{"formula": "RaSrNiWO6", "sg": "F-43m", "case": "nitrogen on the oxygen site, 1-in-24 replacement", "xc": "r²SCAN+rVV10", "remark": "not the ground state; doubtful: the moment doesn't fit the electron count, so bands are partly filled on this k-mesh", "net spin magnetic moment per cell [μB]": 7.667, "max. atomic spin moment m_s [μB]": 1.738}